Calculations on the calcium cadmium oxide CaCd3O4 (Cmmm, No. 65) with DFT-r2SCAN yield a calculated band gap of 0.77 eV.